Within GGA-PBEsol, NiGaSi$_2$O$_6$ [R3] (ordered R3 structure with 46% unlike-atom pairs) is found to have an atomic volume of 9.0 Å³/atom.